Computed values

According to r²SCAN, an O atom (bonded to 1 In, 2 Ga and 1 Zn; 3.40 Å from the defect) at interstitial H (charge +1; as a hydroxyl; nearest metals Ga at 2.4 Å, Zn at 2.5 Å, Zn at 2.6 Å, In at 2.9 Å and Zn at 2.9 Å) in amorphous InGaZnO₄ cooled from the melt at 270 K/ps (remark: such values missed their lab check; a learned potential made the glass; includes a lasting rearrangement of the glass) has a ¹⁷O NMR quadrupolar coupling parameter C_Q of -1.90 MHz and a quadrupolar asymmetry of 0.65.

According to r2SCAN+rVV10, bis(ethylcyclopentadienyl)ruthenium adsorbed on a full inhibitor layer of butyltrihydroxysilane (bound by Si(nBu)(OH)3 → SiC4H11O3* + H*; 2.8 per nm²), less one molecule per cell, on methylated amorphous SiO₂ with 2.8 × 10¹⁴ Si-CH₃/cm² and 1.4 × 10¹⁴ OH/cm² (SiOCH model) (1.45 nm² cell) (remark: one patch of a glass that a learned potential made; the slab may have a lower form) has a d(C_ads–H_surf), shortest of 2.57 Å, a height of the precursor's Ru relative to the undisturbed layer's topmost non-H atom of -0.5 Å and a net QTAIM (Bader) charge of the adsorbed species of 0.02 e.